Computed values

HSE06@PBE run on orthorhombic Ca3PbF8 (#65), -1.5% equibiaxial strain in (001) finished: calculated E_gap = 6.52 eV
PBE0@PBE run on orthorhombic K2Zn3P2I2 (#46), with the lattice vectors of K2Zn3P2Br2 finished: calculated E_gap = 3.64 eV
DFT-LDA run on tetragonal MgSnO2 (#99) finished: calculated E_gap = 1.35 eV
HSE06@PBE run on BaLiAgGeSe4 (I-4), +1% uniaxial strain along [001] finished: calculated E_gap = 1.51 eV
rSCAN run on cubic TiCoBi (#216) finished: calculated E_gap = 1.04 eV
optB88-vdW run on HfTaN (Pm), Pm order with 50% unlike pairs finished: calculated E_gap = 0.00 eV
HSE06@PBE run on HfS2, sheet, -1.5% biaxial strain in its plane finished: calculated E_gap = 2.07 eV
HSEsol run on 3R-tungsten diselenide finished: calculated E_gap = 1.46 eV; vs lab value: WSe2 (P63/mmc): band gap 1.2 eV (indirect)